Calculated properties

Compound; Space group; System; Functional; Remark; Result
4H-SiC; -; complex of boron incorporated on the carbon sublattice and gallium incorporated on the silicon sublattice, 4H polytype, charge -1, spin 1/2, on the hexagonal site of Si and the quasi-cubic site of C, about Cs symmetry, nucleus: B with 3 Si at 1.91 Å and 1 Ga at 2.12 Å, part of the defect and with the most spin; DFT-HSE06; in a test radical the isotropic part was over 25% off the all-electron value; "isotropic ¹¹B hyperfine coupling a 17.2 MHz; axial ¹¹B hyperfine coupling b (A∥ = a + 2b) 27.8 MHz"
amorphous In-Ga mixed oxide with a molar In-to-Ga ratio of 1:2; -; O atom (bonded to 2 In and 1 Ga at 1.81 to 2.08 Å), defect-free quenched configuration #3; DFT-r2SCAN; "such values missed their lab check; a learned potential made the glass"; "quadrupole coupling C_Q of ¹⁷O 5.54 MHz; field-gradient asymmetry η 0.20"
bare rutile TiO2(110); -; ordered monolayer of the phosphonic acid C12H24F3O3P (R-PO(OH)2 → RPO3H* + H*, R = 12,12,12-trifluorododecyl, H* on a surface anion), 2-molecule cell, 3.49 molecules/nm²; r2SCAN+rVV10 on rev-vdW-DF2 geometries; "not checked against measurements; sensitive to the slab's thickness; protons moved, so the layer isn't quite the equation's product"; reaction energy per molecule (from the uncoated surface and the gas, negative if favourable) -3.59 eV
zinc-blende ZnTe; -; tin incorporated on the zinc sublattice, net magnetization 0 μB (q = +2), 1 μB (q = +1); DD-r2SCAN; such values missed their lab check; "emission width at 0 K (electron capture at charge +2) 0.18 eV; emission width at 0 K (hole capture at charge +1) 0.16 eV"
amorphous Ga-Zn oxide (Ga:Zn = 1:2); -; "O atom (bonded to 1 Ga and 3 Zn; 3.30 Å from the defect) at an O vacancy holding two H (charge 0; as two H on metals; the missing O was bonded to 4 Zn; nearest metals Zn at 1.6 Å, Zn at 1.8 Å, Zn at 2.3 Å, Zn at 2.6 Å and Zn at 3.4 Å)"; LAK on r2SCAN geometries; "such values missed their lab check; a learned potential made the glass"; quadrupole coupling C_Q of ¹⁷O 2.53 MHz
aqueous [Co(C3H4N2)2(OH)(H2O)3]⁺; -; "octahedral, quartet, ligand bound by 2 ring N, protonated at ring N ×2; ligand, in any protonation state: pyrazole"; ωB97M-V/SMD//B3LYP-D4 with 12 explicit outer waters; -; total intrinsic atomic orbital charge on the outer waters 0.17 e
interstitial C near the interface of nitrided SiO2 on the polar faces of 4H-SiC; -; 0.6 Å into the amorphous SiO2 from interface 2, the C face, (000-1), of 4H-SiC against nitrided SiO2, bonded to 1 N + 1 O + 1 Si at charge +2, bonded to 1 N + 1 O + 2 Si at charge -2; DFT-r2SCAN; "one site in one model; one charge is only metastable; includes a wider rearrangement of the stack; the same calculation in HSE06 missed its lab check"; "transition level above valence band of 4H-SiC (+2/0) -0.60 eV; transition level above valence band of 4H-SiC (-1/-2) 3.11 eV"
gas-phase ligand exchange TaCp(CO)4 + Al(CH3)3 → Ta(CH3)(CO)4 + Al(CH3)2Cp; -; -; r2SCAN-D4 on a saddle from the learned potential OrbMol-v2; "not checked against measurements; DFT didn't confirm this saddle"; transition-state electronic energy relative to the separated reactants (singlet path) 255.2 kJ/mol
hydroxylated monoclinic ZrO2(001) surface bearing 7.5 bridging OH per nm²; -; "reaction O-Zr(C5H5)(NMe2)2* + H2O → O-Zr(C5H5)(NMe2)(OH)* + HNMe2 (co-reactant's ligand exchange; following O-H* + ZrCp(NMe2)3 → O-Zr(C5H5)(NMe2)2* + HNMe2; the grafted Zr is bonded to two O and one OH of the surface), lateral cell size 1.07 nm²"; HSE06-D3(BJ)//r2SCAN+rVV10; "r2SCAN+rVV10 missed its lab check on barriers; a higher saddle may lie on the way; the barrier may be largely the molecule's release from another site; the path ends above the lowest product, and the step's own rise may be far lower"; overall barrier (largest rise from any state to a later one, desorption included) 0.84 eV
wurtzite GaN; P63mc; B on Ga's site next to Mn on Ga's site, charge 0, C1 symmetry, local vibrational mode: the 7th highest of 9, in a phonon gap; DFT-r2SCAN; -; "share of the mode's kinetic energy (on a nearby N, the higher in share of 2 such) 0.17; share of the mode's kinetic energy (on the defect's B) 0.14; share of the mode's kinetic energy (on a nearby N, the lower in share of 2 such) 0.13; share of the mode's kinetic energy (on an N 1.67 Å from the defect's B) 0.11; share of the mode's kinetic energy (on an N 1.66 Å from the defect's B) 0.08; share of the mode's kinetic energy (on an N 1.68 Å from the defect's B) 0.07"
a-ZrO2 on a-SiO2; -; "O atom (bonded to 1 H at 0.96 Å, 1 Si at 1.67 Å and 1 Zr at 2.28 Å; bonded to the added H; 1.6 Å into the amorphous SiO2 from the interface) at interstitial H (charge +1; 2.0 Å into the amorphous SiO2 from the interface) in a stack"; HSE06 ΔSCF; "atoms' shifts narrowly missed their lab check; one small model of the interface; not converged with the cell's size"; core-level O 1s binding-energy shift (relative to the same atom without the defect) 3.50 eV
amorphous In-Ga-Zn oxide (In:Ga:Zn = 3:2:1); -; "O atom (bonded to 2 In and 1 Ga; 2.39 Å from the defect) at interstitial H (charge -1; as H on metal; nearest metals In at 1.8 Å, Ga at 1.9 Å, Ga at 2.3 Å, In at 2.6 Å and Ga at 3.7 Å)"; LAK on r2SCAN geometries; "such values missed their lab check; a learned potential made the glass; usually not the lowest form at this charge; includes a lasting rearrangement of the glass"; quadrupole coupling C_Q of ¹⁷O 4.04 MHz
Ta2AlC; P6_3/mmc; interstitial antimony (Sb(i)) diffusion; PBEsol on r2SCAN geometries; not checked against measurements; "migration barrier (within the (001) plane) 1.20 eV; upper bound on the migration barrier (in all three dimensions) 8.79 eV; solution energy at the highest saddle (against bulk Sb) 4.12 eV"
reaction HCOOH* → HCO* + OH* on Rh(111) precovered with 1.3 (Cp) per nm²; -; lateral cell area: 1.57 nm²; rev-vdW-DF2; "this method missed its lab check on clean surfaces' barriers; any barrier to entering the layer is left out"; energy of the transition state relative to the gas-phase reactant -0.40 eV
La,Cl-codoped polar orthorhombic ZrO2 (Pca2₁) with La on 3.12% of cation sites and Cl on 1.56% of anion sites; -; no applied stress, one quasirandom Zr31LaO63Cl supercell, single-domain homogeneous reversal, Pbcm-mediated, O crossing from one side of the cation planes to the other; r2SCAN+rVV10; -; "mean travel of the anions relative to the cations 0.680 Å; effective charge of an anion over its travel -2.03 e"
gaseous AlMe2(iPr-amd); -; name: (N,N'-diisopropylacetamidinato)dimethylaluminium; r2SCAN-D4//ωB97X-D3(BJ); "not checked against measurements; the ion is at best metastable; a dipole-bound anion wouldn't show in this basis"; adiabatic electron affinity -0.47 eV
amorphous In-Zn mixed oxide with a molar In-to-Zn ratio of 5:1; -; In atom (bonded to 6 O at 2.04 to 2.49 Å), defect-free quenched configuration #7; DFT-r2SCAN; "such values missed their lab check, which had only other elements; a learned potential made the glass"; "quadrupole coupling C_Q of ¹¹⁵In -292 MHz; field-gradient asymmetry η 0.83"
amorphous InGaZnO4 cooled from the melt at 3 K/ps; -; O atom (bonded to 1 In, 1 Ga and 1 Zn at 1.82 to 2.15 Å), defect-free quenched configuration #6; DFT-r2SCAN; "such values missed their lab check; a learned potential made the glass"; "quadrupole coupling C_Q of ¹⁷O 3.41 MHz; field-gradient asymmetry η 0.41"
β-Si3N4; -; complex of a silicon antisite on the nitrogen site and a hydrogen interstitial defect, N site surrounded by 3 Si atoms averaging 1.74 Å away, m_tot(q = 0) = 0 μB, m_tot(q = -1) = 1 μB; r2SCAN + one-dimensional multiphonon theory with HSE06 coupling; "one charge is never the lowest (negative U); one vibration describes it poorly; from an extrapolated curve; other routes probably dominate; such values missed their lab check badly, and real capture can be far faster"; direct multiphonon capture cross-section at 300 K (hole capture at charge -1) 1.2e-24 cm²
MoO2Br2* → MoOBr2* + O* on Cl-precovered, Si-terminated tetragonal MoSi2(112) (8.1 Cl/nm²); -; lateral cell area: 1.24 nm²; harmonic transition-state theory on RPBE//rev-vdW-DF2; "the surface itself rearranges; an adsorbed state may be short-lived; the layer has a lower arrangement that the search missed; the layer rearranges into a higher form than its reference, and a lower one may exist; may include a further rebuilding of the surface; may be too fast, as any rise to the separated fragments isn't counted; the reactant is unbound in this method, so this means little"; "log10 of the forward rate constant in s⁻¹ (200 °C) -5.8; log10 of the forward rate constant in s⁻¹ (300 °C) -2.8; log10 of the forward rate constant in s⁻¹ (400 °C) -0.7"
amorphous mixed oxide of indium, gallium and zinc in the atomic proportions 1:4:1; -; "O atom (bonded to 1 In and 2 Ga; 2.72 Å from the defect) at an O vacancy holding one H (charge -1; as H on metal; the missing O was bonded to 1 In, 1 Ga and 1 Zn; nearest metals Zn at 2.2 Å, Ga at 2.2 Å, In at 2.5 Å, Ga at 2.8 Å and Zn at 3.1 Å)"; LAK on r2SCAN geometries; "such values missed their lab check; a learned potential made the glass; it may ionize in a larger cell; metals trap two of the electrons, and in HSE06 such forms are almost never as stable as charge +1"; quadrupole coupling C_Q of ¹⁷O 4.44 MHz
an extra Cl atom in amorphous Ta75Si25; -; mean over cells, without zero-point energy; DFT-r2SCAN; "not checked against measurements; a most stable site has a host atom moved to another place, and a lower one may have been missed; the glass itself settled at a site, which makes this unsure; for H in metallic glasses such barriers are mostly above the measured ones; a learned potential made the glass"; activation energy of diffusion 2.46 eV
gaseous BMe2(SiCl3); -; name: dimethyl(trichlorosilyl)borane; G0W0@ωB97X-D3(BJ)//ωB97X-D3(BJ); -; "binding energy of occupied level 1 (counted from the highest, with levels of like energy grouped) 10.4 eV; binding energy of occupied level 2 (counted from the highest, with levels of like energy grouped) 11.6 eV; binding energy of occupied level 3 (counted from the highest, with levels of like energy grouped) 12.0 eV; binding energy of occupied level 4 (counted from the highest, with levels of like energy grouped) 12.2 eV; binding energy of occupied level 5 (counted from the highest, with levels of like energy grouped) 12.6 eV; binding energy of occupied level 6 (counted from the highest, with levels of like energy grouped) 13.2 eV"
aqueous [Ce(C6H4O2)2(H2O)4]⁻; -; "distorted dodecahedral, doublet, ligand bound by 4 phenolic O; ligand, in any protonation state: catecholate"; B3LYP-D4/C-PCM with no outer waters; -; highest harmonic wavenumber 3816 cm-1